Relaxed structures from a DFT study of SiMe3Cl adsorbed on bare tetragonal W2N(001), of the β-Mo2N type

They can include metastable forms and reference structures, such as a clean host or a free molecule. Learned potentials proposed many of the starting structures, and made any amorphous part.

A slab (C3ClH9N32SiW64), relaxed in vdW-DF2 with the first 48 atoms held:
110
Lattice="12.4571 0 0 0 12.4571 0 0 0 27.7911" pbc="T T F"
W 3.115 0 5.146
W 9.343 0 5.146
W 0 3.115 5.146
W 6.228 3.115 5.146
W 3.115 6.228 5.146
W 9.343 6.228 5.146
W 0 9.343 5.146
W 6.228 9.343 5.146
N 4.671 1.557 5.294
N 10.9 1.557 5.294
N 1.557 4.671 5.294
N 7.786 4.671 5.294
N 4.671 7.786 5.294
N 10.9 7.786 5.294
N 1.557 10.9 5.294
N 7.786 10.9 5.294
W 0 0 5.441
W 6.228 0 5.441
W 3.115 3.115 5.441
W 9.343 3.115 5.441
W 0 6.228 5.441
W 6.228 6.228 5.441
W 3.115 9.343 5.441
W 9.343 9.343 5.441
W 1.557 1.557 7.164
W 7.786 1.557 7.164
W 4.671 4.671 7.164
W 10.9 4.671 7.164
W 1.557 7.786 7.164
W 7.786 7.786 7.164
W 4.671 10.9 7.164
W 10.9 10.9 7.164
N 3.115 0 7.311
N 9.343 0 7.311
N 0 3.115 7.311
N 6.228 3.115 7.311
N 3.115 6.228 7.311
N 9.343 6.228 7.311
N 0 9.343 7.311
N 6.228 9.343 7.311
W 4.671 1.557 7.458
W 10.9 1.557 7.458
W 1.557 4.671 7.458
W 7.786 4.671 7.458
W 4.671 7.786 7.458
W 10.9 7.786 7.458
W 1.557 10.9 7.458
W 7.786 10.9 7.458
W 9.341 9.357 9.146
W 3.091 9.326 9.245
N 10.924 4.664 9.34
N 7.779 1.546 9.354
N 1.552 1.552 9.355
W 3.102 3.116 9.371
W 9.359 3.105 9.36
N 4.673 4.687 9.359
W 0.04 6.214 9.415
W 6.237 6.23 9.439
N 1.562 7.796 9.36
N 7.814 7.811 9.422
N 4.653 10.875 9.44
N 10.885 10.88 9.36
W 12.448 12.441 9.432
W 6.208 12.453 9.454
W 6.22 3.112 9.642
W 9.332 6.174 9.639
W 3.093 0.005 9.707
W 9.385 0.058 9.653
W 12.452 3.113 9.664
W 3.042 6.166 9.664
W 6.13 9.239 9.657
W 0.047 9.428 9.682
W 10.857 1.617 11.326
W 4.61 1.666 11.307
W 1.605 4.644 11.345
W 7.84 4.587 11.3
W 10.8 7.775 11.275
N 9.429 9.323 11.256
W 1.606 10.803 11.333
W 1.525 1.537 11.427
W 7.774 1.612 11.418
W 4.674 4.683 11.427
W 10.902 4.707 11.404
W 1.372 7.664 11.437
W 4.633 7.972 11.392
W 7.986 10.797 11.439
W 7.603 7.619 11.507
N 3.044 9.321 11.463
W 10.968 11.103 11.458
W 4.998 11.101 11.605
N 6.297 0.234 11.745
N 3.079 3.126 11.71
N 9.386 3.123 11.707
N 6.196 6.053 11.723
N 12.417 6.128 11.745
N 0.062 0.079 11.763
Si 6.276 9.316 12.978
C 9.162 11.091 13.402
Cl 9.349 7.335 13.497
H 10.309 11.148 13.454
H 3.671 0.053 13.715
C 4.263 11.588 13.694
H 8.855 12.005 13.914
H 9.005 10.226 14.048
H 3.622 10.789 14.085
H 5.085 11.728 14.403
C 6.369 9.24 14.894
H 6.999 8.405 15.208
H 5.371 9.099 15.314
H 6.787 10.159 15.314
